Computed values

formula	symmetry	system	theory	remark	result
MnP-type palladium monogermanide	-	uniaxial strain ε = +1% along [100]	DFT-PBE	-	density of electronic states g(E) within roughly 0.2 eV on either side of the Fermi level 0.277 states/eV per atom; strain energy 0.120 meV atom⁻¹; σ$_{uniaxial}$ (tensile > 0) 0.552 GPa
AgAu	P6$_3$/mmc	-	PBE+D3(BJ)	-	density of electronic states g(E) within roughly 0.2 eV on either side of the Fermi level 0.273 states/eV per atom
hcp tantalum metal	-	-	DFT-r2SCAN	-	density of electronic states g(E) within roughly 0.2 eV on either side of the Fermi level 1.241 states/eV per atom; avg. Fermi velocity v$_F$ 4.966 10⁵ m/s
GaInNAs	R3m	+3% [0001]/[1-100] shear strain	DFT-PBE	doubtful: the k-mesh, or the interpolation on it, may be too coarse	density of electronic states g(E) within roughly 0.2 eV on either side of the Fermi level 0.109 states/eV per atom